Computed values

According to WC, YGa2 (space group #191) has a density of states within about 0.2 eV of the Fermi level of 0.412 states/eV per atom and a mean Fermi velocity of 6.445 10⁵ m/s.
At the WC+SOC level, AgIn (space group #187) (+3% equibiaxial strain in (0001)) shows a density of states within about 0.2 eV of the Fermi level of 0.307 states/eV per atom and a mean Fermi velocity of 11.24 10⁵ m/s.
At the WC level, HfTiN2 (space group #59) ((001) plane strained biaxially by +1.5%, remaining dimensions unchanged) shows a density of states within about 0.2 eV of the Fermi level of 0.386 states/eV per atom.
At the DFT (r2SCAN) level, Pd2GeSi (space group #31) shows a density of states within about 0.2 eV of the Fermi level of 0.230 states/eV per atom.
According to PW91, Mn2PI (space group #187) (remark: not the ground state) has a density of states within about 0.2 eV of the Fermi level of 0.588 states/eV per atom, a mean Fermi velocity of 2.939 10⁵ m/s, a spin polarisation near the Fermi level of 20.88 % and a largest spin moment on one atom of 3.937 μB.
At the DFT (LDA) level, FeCoNi2B4 (space group Pm) shows a density of states within about 0.2 eV of the Fermi level of 0.393 states/eV per atom.
According to DFT (PBEsol), AlAu (space group #166) has a density of states within about 0.2 eV of the Fermi level of 0.350 states/eV per atom.
At the revTPSS level, LiIr (space group #187) (shear strain of +6.75% between the [0001] and [11-20] directions) shows a density of states within about 0.2 eV of the Fermi level of 0.635 states/eV per atom, an energy relative to the unstrained cell of 5.024 meV/atom and a shear stress of 1.757 GPa.
At the DFT (PBEsol) level, TaNbRu5Pt (space group #25) (-3% equibiaxial strain in (001)) shows a density of states within about 0.2 eV of the Fermi level of 0.992 states/eV per atom, an energy relative to the unstrained cell of 37.40 meV/atom and a mean in-plane stress, positive in tension of -13.51 GPa.
According to DFT (PBE), HfV2O6 (space group #21) (-2% equibiaxial strain in (100)) has a density of states within about 0.2 eV of the Fermi level of 0.246 states/eV per atom, a spin polarisation near the Fermi level of 98.45 %, a largest spin moment on one atom of 0.938 μB, an energy relative to the unstrained cell of 4.376 meV/atom and a mean in-plane stress, positive in tension of -1.614 GPa.
At the PW91 level, Pb5C4Ge (space group R3m) shows a density of states within about 0.2 eV of the Fermi level of 0.197 states/eV per atom.
At the r2SCAN+rVV10 level, RuTiS4 (space group Cmmm) (at 2.5 GPa) shows a density of states within about 0.2 eV of the Fermi level of 0.545 states/eV per atom.
According to rVV10, VReSTe3 (space group #156) (at a pressure of 2 GPa) has a density of states within about 0.2 eV of the Fermi level of 0.954 states/eV per atom.
According to DFT (PBE), TaSnS2Se2 (space group #156) has a density of states within about 0.2 eV of the Fermi level of 0.353 states/eV per atom.
At the MS2 level, NbPtS4 (space group C2/m) (at 1.5 GPa) shows a density of states within about 0.2 eV of the Fermi level of 0.615 states/eV per atom.
According to vdW-DF-cx, B2 TiCu (remark: doubtful) has a density of states within about 0.2 eV of the Fermi level of 0.870 states/eV per atom and a spin polarisation near the Fermi level of -6.93 %.